DFT results

Formula & Symmetry & System & Method & V/N [Å^3/atom] \\
\hline
Y2CdZn & Pmma & - & PBEsol & 23 \\
MgAgHf2Zr2Pd2 & P4mm & 1 + 1 superlattice & r2SCAN & 19 \\
Mo2SiGe3 & Amm2, no. 38 & - & PBEsol & 14 \\
LuHBr2 & P63/mmc & - & rev-vdW-DF2 & 21 \\
MoBO4 & I-4, no. 82 & - & r2SCAN & 14 \\
HfSiC2 & Pmc21, no. 26 & - & PBEsol & 13 \\
PtAlIn & P4/nmm, no. 129 & superlattice period 1 + 1 & HSE06 & 19 \\
Li2MnCl4 & Cmmm, no. 65 & - & PBEsol & 19 \\
Hf2OsAl3 & P63/mmc & - & r2SCAN+SOC & 17 \\
Cd2Ti4SiC & P2/m, no. 10 & superlattice period 1 + 1 & r2SCAN & 17 \\
ZrTiO4 & Pmmm & 1 + 1 superlattice & PBEsol & 12 \\
ZnInAsSe & R3m, no. 160 & - & HSE06 & 26 \\